DFT results

At the r2SCAN meta-GGA level, AuBa3NaO6 (R-3c, No. 167) shows a ΔE_hull of 0.0 meV atom⁻¹, a crystal binding energy relative to isolated atoms of 4.52 eV per atom, a D_calc of 6.78 g/cc and a formation energy E_f calculated with spin–orbit coupling (SOC) of -2.028 eV per atom.